Simulation summary

| Compound | Space group | Functional | Remark | Magnetic moment per atom [μB per atom] | measured |
|---|---|---|---|---|---|
| Ni3Si | Pm-3m | r²SCAN | - | 0.00 | - |
| Cd3BeS4 (cadmium beryllium sulfide) | I-42m | HSE | - | 0.00 | - |
| ZnBe3Se4 (zinc beryllium selenide) | Pmm2 | HSE | - | 0.00 | - |
| K4ZnOS2 | P2_1/c | HSE | - | 0.00 | - |
| barium selenite (BaSeO3) | R3m | r²SCAN | - | 0.00 | - |
| CaAg2O4 (calcium silver oxide) | I4_1/a | r²SCAN | - | 0.00 | - |
| intermetallic Ta2Ni4Pt | C2/m | r²SCAN | - | 0.00 | - |
| zinc-blende indium antimonide | F-43m | r2SCAN+rVV10 | - | 0.00 | - |
| Mo4OsSi3 | I4/mcm | r²SCAN | - | 0.00 | - |
| KNaNi2O4 (potassium sodium nickel oxide) | C2/m | HSE | the magnetic order is undecided | 0.00 | - |
| NiGe2 | Fm-3m | GGA-PBEsol | - | 0.00 | - |
| NiO2 | Pnma | r2SCAN+U+rVV10 | - | 0.00 | - |
| LaPdSb (lanthanum palladium antimonide) | P6_3mc | r²SCAN | - | 0.00 | - |
| HgAl2SiAs4 | I-42m | r2SCAN+rVV10 | - | 0.00 | - |
| tetragonal pentamolybdenum trisilicide | - | GGA-PBEsol | - | 0.00 | - |
| Li2LaScMg2Sb4 | P-3m1 | r²SCAN | - | 0.00 | - |
| AcRhO3 (actinium rhodium oxide) | Pnma | r²SCAN | - | 0.00 | - |
| Ruddlesden-Popper strontium orthotitanate | - | HSE | - | 0.00 | - |
| Ti2Ta2Ga5Sb3 | P2 | r2SCAN+rVV10 | - | 0.00 | - |
| intermetallic OsRh3In4 | Im-3m | r2SCAN+rVV10 | - | 0.00 | - |
| LiAlSi (lithium aluminum silicide) | Cmmm | r²SCAN | - | 0.00 | - |
| CrRhF6 (chromium rhodium fluoride) | R-3 | r2SCAN+U | - | 0.38 | - |
| CsAg | Fm-3m | r2SCAN+rVV10 | - | 0.00 | - |
| TiFe4Co4ZnGa2 | I-4m2 | r²SCAN | - | 1.18 | - |
| Be2In2Si2O7 | Pc | r²SCAN | - | 0.00 | - |
| SrCu6O4 (strontium copper oxide) | Pbcn | r2SCAN+U | - | 0.00 | - |
| Sn2TeBr2 | R-3m | r2SCAN+rVV10 | - | 0.00 | - |
| Mo2CuGa2Al3 | P-4m2 | revTPSS | - | 0.00 | - |
| PdPtF6 (palladium platinum fluoride) | R-3 | r²SCAN | - | 0.25 | saturation moment per atom 0.212 μB (LiSbF6 type, 4.2 K, magnetization vs 1/H) |
| Zr2B2C | P6_3/mmc | r²SCAN | - | 0.00 | - |
| NaTlO2 (sodium thallium oxide) | I-42d | r2SCAN+rVV10 | - | 0.00 | - |
| SrIF5 | Cm | PBE0 | - | 0.00 | - |